compound, space group, theory, formation energy [eV per atom]
intermetallic HoNi6Pt24Pb, "Pm-3m, no. 221", r²SCAN, -0.19
calcium zinc oxide (Ca3ZnO4), "P2/m, no. 10", r²SCAN, -2.76
Ta2CoAu, P4/nmm, r²SCAN, -0.09
potassium calcium lead chloride (KCa3Pb3Cl13), "R3, no. 146", r²SCAN, -2.06
Ca4O4SiSn, "Pmn21, no. 31", r²SCAN, -2.47
intermetallic Hf9Pd4Pt, "P4/mmm, no. 123", r²SCAN, -0.58
Al6P4Se8SiZn3, "P2, no. 3", r²SCAN, -0.81
BiLi4O12SbTa2, "Pc, no. 7", r2SCAN+rVV10, -2.31